DFT results

Q: What does rev-vdW-DF2 give for Rh4Zn2SnSi in P4/mmm?
A: The N(E) within ~0.4 eV of E_F is 0.329 states/eV per atom.

Q: What does r²SCAN+SOC give for Pt18Ge11As in Amm2?
A: The N(E) within ~0.4 eV of E_F is 0.385 states/eV per atom.

Task: estimate the HSE06 result for monoclinic Mg5Ag6Pb in #12.
Answer: N(E) within ~0.4 eV of E_F 0.236 states/eV per atom

Task: estimate the PBEsol result for trigonal AuCu in #164 (remark: doubtful).
Answer: N(E) within ~0.4 eV of E_F 0.318 states/eV per atom

Q: What does HISS give for a substitutional nitrogen impurity at the carbon site (next to 2 Hf and 4 Zr) in tetragonal Hf5Zr2C7 in #139 (7.14% N)?
A: The N(E) within ~0.4 eV of E_F is 0.088 states/eV per atom.

Task: estimate the r²SCAN+D3(BJ) result for a neutral vacancy on the nitrogen sublattice (site 1 of 3) in monoclinic Ga6N3P2As in #6 (24-atom cell).
Answer: N(E) within ~0.4 eV of E_F 0.113 states/eV per atom

Task: estimate the HISS result for neutral phosphorus on the sulfur site in rhombohedral Y8As3PS3 in #166 (30-atom cell).
Answer: N(E) within ~0.4 eV of E_F 0.305 states/eV per atom

Q: What does GFN1-xTB (tight binding) give for monoclinic NbW3S7Se in #8?
A: The N(E) within ~0.4 eV of E_F is 0.398 states/eV per atom.

Q: What does LDA give for hexagonal MgSc6Sn in #187?
A: The N(E) within ~0.4 eV of E_F is 1.469 states/eV per atom.

Task: estimate the r²SCAN+rVV10 result for Au substituting for Ru in ScHfRuNi in F-43m (1 in 8).
Answer: N(E) within ~0.4 eV of E_F 0.663 states/eV per atom

Task: estimate the r2SCAN result for orthorhombic BaSrAu3 in #38.
Answer: N(E) within ~0.4 eV of E_F 0.424 states/eV per atom and mixing energy relative to Ba2Au3 and Sr2Au3 in the Cmcm structure 7.768 meV/atom

Q: What does SOGGA give for a neutral Mg-on-Rh antisite in Mg3Rh2NiIn3 in P-62m (27-atom cell)?
A: The N(E) within ~0.4 eV of E_F is 0.465 states/eV per atom.

Task: estimate the rev-vdW-DF2 result for neutral tin on the platinum site in tetragonal PtPdSn4 in #123 (24-atom cell).
Answer: N(E) within ~0.4 eV of E_F 0.425 states/eV per atom

Q: What does HSE06 give for a neutral boron interstitial in trigonal Ba6GaSb2 in #157 (27-atom cell)?
A: The N(E) within ~0.4 eV of E_F is 0.571 states/eV per atom.

Task: estimate the r2SCAN result for neutral platinum on the lanthanum site in tetragonal Mg2LaPt2 in #123 (30-atom cell).
Answer: N(E) within ~0.4 eV of E_F 0.437 states/eV per atom

Q: What does PBEsol+D3(BJ) give for lautite (CuAsS) in #62?
A: The N(E) within ~0.4 eV of E_F is 0.101 states/eV per atom.